Simulation summary

[PBEsol] YScCS (P63mc), Si substituting for C, 1 in 8: substitution energy E_sub = 1.12 eV
[r²SCAN+SOC] monoclinic Mg2 Se3 Te3 Zn4 (Cm), Sb substitutional on Te (next to 4 Zn), on 1 of 9 sublattice sites (remark: doubtful): substitution energy E_sub = 1.65 eV
[PBEsol] Hf2AgCu (P4mm), Ni substituting for Ag, 1 in 8: substitution energy E_sub = -0.30 eV
[r2SCAN] rhombohedral Ca1 Ni4 O8 (R-3m), Sb substitutional on Ni (site 2 of 2), on 1 of 8 sublattice sites: substitution energy E_sub = -1.55 eV
[rMS-RPBEl] CaY3 (P63/mmc), Ba substituting for Ca, 1 in 6 (remark: doubtful: it includes the strain energy of another functional's geometry): substitution energy E_sub = 0.35 eV
[MACE-MPA-0 (machine-learned potential)] rhombohedral Bi2 Ca1 Hf1 O6 (R3), Sb substitutional on Bi (site 2 of 2), on 1 of 6 sublattice sites: substitution energy E_sub = 0.11 eV
[MACE-MPA-0 (machine-learned potential)] tetragonal As4 Be1 Mg1 Si2 (I-4), Ga substitutional on Si (site 2 of 2), on 1 of 10 sublattice sites: substitution energy E_sub = -0.39 eV
[SCAN] Mo4Se3Te5 (Pm), Br substituting for Se (site 1 of 3), 1 in 6 (remark: doubtful: it includes the strain energy of another functional's geometry): substitution energy E_sub = 0.97 eV
[r2SCAN] triclinic S1 Te1 W1 (P1), As substitutional on Te (site 1 of 4), on 1 of 8 sublattice sites (remark: doubtful: it includes the strain energy of another functional's geometry): substitution energy E_sub = 0.47 eV
[r2SCAN] tetragonal B1 Ca1 Co2 P1 (I4mm), Pd substitutional on Co, on 1 of 10 sublattice sites: substitution energy E_sub = 0.54 eV
[HSE06] monoclinic Ca3 In3 Zn8 (C2/m), Ga substitutional on In (8-fold site), on 1 of 6 sublattice sites: substitution energy E_sub = 0.00 eV
[PBEsol] orthorhombic As4 Cu3 La2 Pd1 (C222), Au substitutional on Cu (4-fold site), on 1 of 9 sublattice sites: substitution energy E_sub = 0.12 eV
[MACE-MPA-0 (machine-learned potential)] tetragonal Hf1 Nb2 Si2 Zr1 (I4mm), Al substitutional on Si (next to 4 Hf, 4 Nb and 1 Zr), on 1 of 10 sublattice sites: substitution energy E_sub = 1.18 eV
[r2SCAN] monoclinic ordered GaP₀.₇₅As₀.₂₅ (Pm), S substitutional on P (site 5 of 6), on 1 of 12 sublattice sites: substitution energy E_sub = 0.71 eV
[BLYP] triclinic Au3 Ge1 La1 (P1), Sb substitutional on Ge, on 1 of 7 sublattice sites (remark: doubtful: it includes the strain energy of another functional's geometry): substitution energy E_sub = 0.32 eV
[MS-PBEl] tetragonal Co1 Cu1 Sn4 (P4/mmm), Ni substitutional on Cu, on 1 of 4 sublattice sites (remark: doubtful: it includes the strain energy of another functional's geometry): substitution energy E_sub = -0.71 eV